Calculated properties

## intermetallic Fe2Pt3Ni3 (No. 99), uniaxially strained by -1% along [001]
EAM (force field) results
energy relative to the unstrained structure: 0.148 meV atom⁻¹
longitudinal stress in uniaxial tension (+) or compression (−): -0.398 GPa

## B2 NiAl (Pm-3m), +1% biaxial strain in the (001) plane, other dimensions held
MACE-MPA-0 (machine-learned potential) results
energy relative to the unstrained structure: 2.636 meV atom⁻¹
mean in-plane stress σ∥ (positive = tensile): 3.422 GPa

## lead cadmium tin telluride Pb2CdSn3Te6 (No. 123), uniaxially strained by +0.5% along [110]
MACE-MPA-0 (machine-learned potential) results
energy relative to the unstrained structure: 0.214 meV atom⁻¹
longitudinal stress in uniaxial tension (+) or compression (−): 0.409 GPa

## ZrGeSi2O8 (No. 10), (100) biaxial strain, ε∥ = +2%, ε⊥ = 0
PET-OMat-S (machine-learned potential) results
energy relative to the unstrained structure: 13.21 meV atom⁻¹
mean in-plane stress σ∥ (positive = tensile): 10.47 GPa

## cobalt nickel silicide Co3Ni2Si10 (No. 166), -3% [1-100] uniaxial strain, lateral dimensions fixed
PET-OMat-S (machine-learned potential) results
energy relative to the unstrained structure: 10.00 meV atom⁻¹
longitudinal stress in uniaxial tension (+) or compression (−): -8.572 GPa

## HgCdSTe (P3m1), +1.5% uniaxial strain along [11-20]
PET-OMAD-S (machine-learned potential) results
energy relative to the unstrained structure: 0.686 meV atom⁻¹
longitudinal stress in uniaxial tension (+) or compression (−): 0.518 GPa

## PbSnTe2 (P4/mmm), +2.4% uniaxial strain along [001]
vdW-DF-cx results
energy relative to the unstrained structure: 6.745 meV atom⁻¹
longitudinal stress in uniaxial tension (+) or compression (−): 2.608 GPa

## HfTi3O8 (C222), +3% biaxial strain in the (100) plane, other dimensions held
CHGNet 0.3.0 (machine-learned potential) results
energy relative to the unstrained structure: 24.65 meV atom⁻¹
mean in-plane stress σ∥ (positive = tensile): 10.08 GPa

## potassium lithium telluride KLiTe (No. 129), under biaxial strain of +2% in the (001) plane
DFT-PBEsol results
energy relative to the unstrained structure: 2.797 meV atom⁻¹
mean in-plane stress σ∥ (positive = tensile): 0.733 GPa

## titanium nitride TiN, +3% [001] uniaxial strain, lateral dimensions fixed
MEAM (force field) results
energy relative to the unstrained structure: 15.39 meV atom⁻¹
longitudinal stress in uniaxial tension (+) or compression (−): 16.43 GPa

## tetragonal PbTiO3, under biaxial strain of -1.6% in the (110) plane
PET-MAD-S 1.6 (machine-learned potential) results
energy relative to the unstrained structure: 3.897 meV atom⁻¹
mean in-plane stress σ∥ (positive = tensile): -3.071 GPa

## Bi-IV, under biaxial strain of +0.5% in the (001) plane
PET-OMat-S (machine-learned potential) results
energy relative to the unstrained structure: 0.268 meV atom⁻¹
mean in-plane stress σ∥ (positive = tensile): 0.260 GPa